Al15Sn8NbO32 (space group P1, triclinic) | r²SCAN | site magnetic moment (max.) 0.73 Bohr magnetons | magnetisation μ0M 0.03 T
Cs12Hg11GeSb12Se36 (space group Cm, monoclinic) | HSE06 | computed Eg 1.75 eV
CaInI3 (space group Cmcm, orthorhombic) | r2SCAN+rVV10 | rigidity modulus 8 GPa | E-modulus 22 GPa
Ho4Ga3Ge (space group Pmm2, orthorhombic) | r²SCAN | rigidity modulus 54 GPa | E-modulus 133 GPa
CaHfN2 (space group R-3m, rhombohedral) | r²SCAN | density ρ 7.88 g/cm^3 | E_compound − E_competing phases -183 meV/atom | atomization energy per atom 6.32 eV/atom
YBiV2O8 (space group I-4m2) | r²SCAN | formation enthalpy -2.71 eV/atom
(0 1 0)-oriented YAlGe surface (space group Cmcm, orthorhombic) | r²SCAN | specific surface energy 1.33 J/m^2
Ag3Hg2In3Te8 (space group P-4, tetragonal) | r2SCAN+rVV10 | formation enthalpy -0.26 eV/atom
Hf3ZrN4 (space group P63/mmc, hexagonal) | SCAN | formation enthalpy -1.90 eV/atom
Sc3CuSi2 (space group Pnma, orthorhombic) | r²SCAN | incompressibility 93 GPa
Sc2Zr5O13 (space group P-1, triclinic) | r²SCAN | rigidity modulus 100 GPa | E-modulus 260 GPa
Nb4Ni2C (space group Fd-3m), (111) surface | r²SCAN | r²SCAN adsorption energy of H -1.08 eV
TlPbCuAs2S5 (space group P-1, triclinic) | HSE06 | computed Eg 2.00 eV
Hg5Ga2Se8 (space group I-4m2), (001) surface | r2SCAN+rVV10 | valence band maximum below the vacuum level 5.61 eV
(10-17)-oriented ZnSiBiSb surface (space group R3m, rhombohedral) | r2SCAN+rVV10 | specific surface energy 0.49 J/m^2
NbRhSi (space group Pnma), (112) surface | r²SCAN | specific surface energy 2.44 J/m^2
CaHo2Te2Se2 (space group P2/m) | HSE06 (remark: 4f levels left out) | computed smallest direct gap 1.05 eV | computed Eg (with SOC) 0.76 eV
Cu2B2Se3S (space group C2) | derived from HSE06, and from the study of doping limits (r2SCAN, against HSE06's band edges) | separation of the n-type and p-type Fermi-level pinning energies 1.51 eV
FeCo3Al2 (space group P4/mmm) | r²SCAN | incompressibility 189 GPa
LaCu2Ge2 (space group I4/mmm, tetragonal) | r²SCAN | rigidity modulus 57 GPa | E-modulus 143 GPa
Pb2TeSe (space group R-3m), (21-34) surface | r²SCAN | specific surface energy 0.27 J/m^2
CoRh2O4 (space group Fd-3m) | r²SCAN | formation enthalpy -1.02 eV/atom
galena (lead monosulfide) (space group Fm-3m, cubic), interstitial Cl (Cl_i) | r2SCAN+rVV10, against HSE06's band edges | EC − ED 0.33 eV | acceptor transition level relative to the valence band maximum 0.48 eV | deepest defect level measured from the nearest band edge 0.33 eV
SmFe2Co2B (space group Cmm2) | r²SCAN | volume 13.1 Å³ per atom